Computed values

crystal  symmetry  theory  B_0 [GPa]
trigonal Ga3AlIn2N6  P31m, trigonal  PET-MAD-S 1.6 (machine-learned potential)  173